First-principles data

According to HSE06@PBE, HfZrGe2O8 [I-4] (+1.6% biaxial strain in the (001) plane) has a calculated energy gap of 5.5 eV. According to r2SCAN+D3(BJ)-ATM, MgHfSi₂O₇ [C2] (under biaxial strain of +2.4% in the (010) plane) has a volume per atom of 12 Å³ per atom. According to DFT (r2SCAN), TiTaRuCo₅ [Pmm2] has a ΔE_f of -0.1 eV per atom. According to DFT-PBE, PZT 50/50 (Pb₂ZrTiO₆) [R3m] has a calculated direct gap E_g,dir of 2.773 eV.